First-principles data

Compound & Symmetry & Case & Theory & Remark & Band gap (from the highest filled to the lowest empty level, so zero if the guest adds carriers, at r2SCAN's highest stress) [eV] \\
\hline
Si & Fd$\bar{3}$m, No. 227 & ordered alloy with Pb on 1 of 16 Si sites, cell formula Si$_{15}$Pb, SG F$\bar{4}$3m, charge 0, shear plane (111), shear direction [11$\bar{2}$], other σ$_{ij}$ = 0 & HSE06 on r²SCAN geometries & on a coarse k-mesh that may miss the band edges & 0.00 \\